Calculated properties

Q: What does r2SCAN meta-GGA give for an In atom (neighbours O at 2.01, 2.03, 2.05 and 2.14 Å; nearest metal Zn at 2.86 Å; 2.47 Å from the defect) at an O vacancy (charge +2; the missing O was bonded to 1 In, 1 Ga and 2 Zn; nearest metals Zn at 2.1 Å, Zn at 2.3 Å, In at 2.5 Å, Zn at 3.0 Å and Ga at 3.1 Å) in InGaZnO4 quenched into the amorphous state at 3 K ps⁻¹ (remark: such values missed their lab check, which had only other elements; a learned potential made the glass; includes a lasting rearrangement of the glass)?
A: The quadrupole coupling constant C_Q of ¹¹⁵In is 266 MHz and the electric-field-gradient (EFG) asymmetry η is 0.53.